Calculations on a (0001) slab of Cs3Cr2Cl9 [P6_3/mmc] (Cs-terminated, with 3 Cl beneath, from the bulk band edges) with hybrid DFT (HSE06) yield an electron affinity (EA) of 3.43 eV.
With r²SCAN+U, we obtain for a (010) slab of MnSeO3 [P2_1/c] (terminated by Se (out of SeO), with a half layer of Mn2O4, O (out of SeO), O, Mn, O, SeO, SeO, O, Mn, O and SeO beneath, from the bulk band edges) an electron affinity (EA) of 2.27 eV.
Calculations on the (110) surface of Sr3LaP3 [P213] (ending in P over Sr2P, from the bulk band edges) with hybrid DFT (HSE06) yield an electron affinity (EA) of 2.00 eV.
Calculations on a (10-1) slab of TmP5 [P2_1/m] (P-terminated, with TmP2 beneath, from the bulk band edges) with DFT (r2SCAN) (remark: 4f levels left out) yield an electron affinity (EA) of 4.76 eV.
Calculations on a (10-10) slab of HgCdTe2 [P3m1] (CdTe-terminated, with HgTe beneath, from the bulk band edges) with hybrid DFT (HSE06) yield an electron affinity (EA) of 4.79 eV.
With DFT (r2SCAN), we obtain for a (11-1) slab of HfZrO4 [P2_1/c] (O-terminated, with HfZrO2 beneath, from the bulk band edges) an electron affinity (EA) of 3.40 eV.
With hybrid DFT (HSE06), we obtain for the (110) surface of Gd2Ti2O7 [Cmc21] (ending in O over Ti, from the bulk band edges) an electron affinity (EA) of 2.52 eV.
Calculations on the (10-10) surface of NaCaAlF6 [P321] (ending in F over F, F and NaCaAl, from the bulk band edges) with DFT (r2SCAN) yield an electron affinity (EA) of 1.63 eV.
Calculations on a (111) slab of Pb2(HF2)(PF6)F2 [P-1] (terminated by 3 F, with PbF beneath, from the bulk band edges) with r²SCAN+rVV10 yield an electron affinity (EA) of 2.43 eV.
Calculations on the (110) surface of Cu2MgSiTe3S [Cm] (ending in half a plane of Mg over Te, from the bulk band edges) with r²SCAN+rVV10 yield an electron affinity (EA) of 4.17 eV.
Calculations on a (010) slab of YWN3 [Ama2] (N-terminated, with W beneath, from the bulk band edges) with DFT (r2SCAN) yield an electron affinity (EA) of 4.01 eV.
With r²SCAN+rVV10, we obtain for the (110) surface of MgCdZn2Se4 [I-42m] (ending in MgCdSe2 over Zn2Se2, from the bulk band edges) an electron affinity (EA) of 4.05 eV.
With hybrid DFT (HSE06), we obtain for a (11-20) slab of RbIO3 [R3m] (O-terminated, with RbIO beneath, from the bulk band edges) an electron affinity (EA) of 2.70 eV.
With hybrid DFT (HSE06), we obtain for the (10-17) surface of SrCaO2 [R-3m] (ending in half a plane of Sr over O, from the bulk band edges) an electron affinity (EA) of -0.88 eV.
Calculations on the (102) surface of chalcopyrite Ga2AsP [I-42d] (ending in Ga2AsP over Ga2AsP, from the bulk band edges) with hybrid DFT (HSE06) yield an electron affinity (EA) of 3.46 eV.
Calculations on the (100) surface of LiGaCl4 [P21/c] (ending in Cl over Li, from the bulk band edges) with DFT (r2SCAN) yield an electron affinity (EA) of 3.00 eV.
With hybrid DFT (HSE06), we obtain for a (001) slab of BaCaSi [Pnma] (Ba-terminated, with Si beneath, from the bulk band edges) an electron affinity (EA) of 1.64 eV.
Calculations on a (110) slab of MnGa2F6 [C2/c] (F-terminated, with Ga and F beneath, from the bulk band edges) with r²SCAN+U yield an electron affinity (EA) of 3.69 eV.
With DFT (r2SCAN), we obtain for a (101) slab of Ag2HgGeS4 [I-42m] (terminated by a half layer of Hg, with S beneath, from the bulk band edges) an electron affinity (EA) of 5.10 eV.
Calculations on a (0001) slab of 4H-Ge [P6_3/mmc] (Ge-terminated, with Ge, pattern: 2 of 2 that end so beneath, from the bulk band edges) with DFT (r2SCAN) yield an electron affinity (EA) of 4.51 eV. Measurements on Ge (cubic, Fd-3m) find an electron affinity of 4 eV.
With DFT (r2SCAN), we obtain for a (010) slab of double perovskite NaLa2OsO6 (O-terminated, with O and La beneath, from the bulk band edges) an electron affinity (EA) of 3.47 eV.
Calculations on the (110) surface of Ru2Ge3 [Pbcn] (ending in Ge over Ge and Ge, from the bulk band edges) with DFT (r2SCAN) yield an electron affinity (EA) of 3.99 eV.
Calculations on a (10-11) slab of ilmenite-type CuVO3 [R-3] (O-terminated, with Cu beneath, from the bulk band edges) with DFT (r2SCAN) yield an electron affinity (EA) of 4.72 eV.
Calculations on a (10-10) slab of SrCu2GeS4 [P3_221] (terminated by a half layer of S, with Ge beneath, from the bulk band edges) with DFT (r2SCAN) yield an electron affinity (EA) of 3.40 eV.
With hybrid DFT (HSE06), we obtain for a (10-10) slab of bromellite (BeO) (BeO-terminated, with BeO beneath, from the bulk band edges) an electron affinity (EA) of -1.22 eV. When BeO (P63mc) is measured, the electron affinity is 1.5 eV.
With hybrid DFT (HSE06), we obtain for the (110) surface of Mg2HgCdSe4 [I-42m] (ending in Mg2Se2 over HgCdSe2, from the bulk band edges) an electron affinity (EA) of 4.29 eV.
Calculations on the (103) surface of CuGaAl4Se8 [P-42m] (ending in half a plane of CuGa over 2 Se, from the bulk band edges) with DFT (r2SCAN) yield an electron affinity (EA) of 3.94 eV.
With DFT (r2SCAN), we obtain for a (11-20) slab of Zn3InAlO6 [R3m] (Zn3InAlO6-terminated, with Zn3InAlO6 beneath, from the bulk band edges) an electron affinity (EA) of 4.17 eV.
With hybrid DFT (HSE06), we obtain for the (100) surface of LiCrSi2O6 [P21/c] (ending in half a plane of O over LiCr, O, 2 O, Si, Si, 2 O, O, LiCr, 2 O and O, from the bulk band edges) an electron affinity (EA) of 2.96 eV.
Calculations on the (2-1-11) surface of Na14Mn2O9 [P-3] (ending in Na over Na and Na3Mn, from the bulk band edges) with hybrid DFT (HSE06) yield an electron affinity (EA) of 0.74 eV.
With hybrid DFT (HSE06), we obtain for a (010) slab of MnSiN2 [Pna2_1] (N-terminated, with MnSi beneath, from the bulk band edges) an electron affinity (EA) of 1.68 eV.
Calculations on a (10-1) slab of Ba2ZnSbP [P2_1/m] (Sb-terminated, with Ba beneath, from the bulk band edges) with r²SCAN+rVV10 yield an electron affinity (EA) of 2.56 eV.